DFT results

Within r²SCAN, Co2NiRh in I-4m2, No. 119 is found to have a states at the Fermi level of 0.71 per eV per atom.

YbAg2Se2 in P-3m1, No. 164 was studied in r²SCAN, where its states at the Fermi level equals 0.30 per eV per atom.

Y3Fe2Ni7 in R-3m was studied in r²SCAN, where its states at the Fermi level equals 0.63 per eV per atom.

Ba2Au7In in P-4m2 was studied in r²SCAN, where its states at the Fermi level equals 0.39 per eV per atom.

MoMnCo21B6 in F-43m, No. 216 was studied in r²SCAN, where its states at the Fermi level equals 0.68 per eV per atom.

MgPtAsO6 in P-31c, No. 163 was studied in r²SCAN, where its states at the Fermi level equals 0.36 per eV per atom.

LiLaBi2 in P4/nmm was studied in r2SCAN+rVV10, where its states at the Fermi level equals 0.32 per eV per atom.

Within r²SCAN, AgIn8Bi2 in C2/m, No. 12 is found to have a states at the Fermi level of 0.43 per eV per atom.

TaFeAl in Imma, No. 74 was studied in r²SCAN, where its states at the Fermi level equals 0.48 per eV per atom.

CoNi12Ga3 in P4/mmm, No. 123 was studied in r²SCAN, where its states at the Fermi level equals 0.57 per eV per atom.

Within r²SCAN, Ca7Tl3N2 in Cmmm is found to have a states at the Fermi level of 0.42 per eV per atom.

Within r2SCAN+U, BaAc2Mn2O7 in I4/mmm, No. 139 is found to have a states at the Fermi level of 0.085 per eV per atom.

ordered Hf0.5Zr0.5Nb in Cmm2, No. 35 was studied in r²SCAN, where its states at the Fermi level equals 1.37 per eV per atom.

Within r²SCAN, Ti5WAl2 in I4/mmm, No. 139 is found to have a states at the Fermi level of 0.45 per eV per atom.

Au6Zn2Ga in C2/m was studied in r²SCAN, where its states at the Fermi level equals 0.28 per eV per atom.

Within r²SCAN, TiMn3Co4 in Im-3m is found to have a states at the Fermi level of 0.48 per eV per atom.